{"compound": "orthoferrite SmFeO3", "space_group": "Pnma", "method": "r2SCAN+U", "remark": "in its own antiferromagnetic order; 4f moments left out", "magnetization M [Bohr magnetons per atom]": 0.0, "observed": "saturation moment per atom = 0.0082 μB (orthoferrite, in a saturating field, weak ferromagnetic moment of canted antiferromagnet)"}
{"compound": "monoclinic molybdenum dioxide", "method": "rev-vdW-DF2", "magnetization M [Bohr magnetons per atom]": 0.0}